Computed values

Q: What does optB86b-vdW give for In4B2As3Sb3 (P3m1)?
A: The N(E) within ~0.4 eV of EF is 0.172 states/eV per atom.